formula & symmetry & case & theory & result \\
\hline
Ga3PAsSb & P3m1 & Zn substituting for Ga (next to 1 As and 3 Sb), 1 in 12 & LDA & lattice parameter a 3.986 angstrom; c lattice constant 9.971 angstrom; doped-site bond distance d_avg, averaged over the 4 nearest neighbours 2.480 angstrom; volume change per atom -0.967 % \\
wurtzite aluminum phosphide & - & (101̄0)-oriented surface, 16.7 Å film & PBEsol & CBM depth below vacuum 4.0 eV \\